Q: What does r²SCAN on HSE06 geometries give for Al on Si's site next to a vacancy of Si in diamond cubic Si (space group Fd-3m) (charge 0, spin 1/2, about C2h symmetry, nucleus: Si with 4 Si at 2.35 to 2.36 Å, 3.96 Å from the atom with the most spin, mean of 4 alike) (remark: sensitive to the k-mesh)?
A: The integrated spin magnetization in the atom's Voronoi volume is 0.020 electrons.